HSE06 + spin-orbit coupling gives GaN/In0.25Ga0.75N on GaN(0001) a ΔE$_{c}$ (In$_{0.25}$Ga$_{0.75}$N relative to GaN) of -0.660 eV, a calculated band gap of GaN of 3.223 eV and a calculated band gap of In$_{0.25}$Ga$_{0.75}$N of 2.295 eV.
r2SCAN+rVV10 gives Cu (001) in contact with wurtzite-type ZnO (10−10) (remark: this method failed a lab check: a work of adhesion's change between two substrates) a reversible work per unit area to separate the interface into two free surfaces of 1.72 J/m^2, a work of adhesion (limited to the metal's work of cohesion) of 1.72 J/m^2 and a contact angle of 99 degrees.
r2SCAN+rVV10 gives a TiO$_{2}$ (100) [P4$_{2}$/mnm]/M'-GdTaO$_{4}$ (010) stack a work per unit area to separate the interface into two free surfaces of 1.39 J/m^2, a d$_{min}$ (film–substrate) of 1.97 Å and an interface dipole of 0.27 eV.
r2SCAN+rVV10 predicts that a hexagonal ZnS (10-10) [4H polytype]/wolframite InNbO$_{4}$ (11-1) stack has a work per unit area to separate the interface into two free surfaces of 0.79 J/m^2, a d$_{min}$ (film–substrate) of 1.94 Å and an interface dipole of 0.35 eV.